Computed values

We ran HSE on a Pd-on-As substitution in monoclinic arsenic selenide (4e site, 3-fold Se coordination, ⟨d⟩ = 2.42 Å) and found that its 300 K emission peak width (FWHM) for capture of a VBM hole by the -1 charge state is 0.35 eV.